- oxygen vacancy (V_O) in the vicinity of the Al2O3/GaN(0001) interface, 0.8 Å into the amorphous Al2O3 from interface 1, the Ga face, (0001), of GaN against Al2O3: HSE06 hybrid DFT (remark: one site in one model; a lower structure may be missing; this method missed its lab check) defect transition level (+2/0) above EV of GaN 2.05 eV
- Ga dangling bond (backed by three N) with Si in place of the Ga near the interface of SiO2 on the polar faces of GaN, 0.6 Å into the GaN from interface 1, the Ga face, (0001), of GaN against SiO2: HISS (remark: one site in one model; the same calculation in HSE06 missed its lab check) defect transition level (+2/+1) above EV of GaN 2.32 eV, defect transition level (+1/0) above EV of GaN 3.30 eV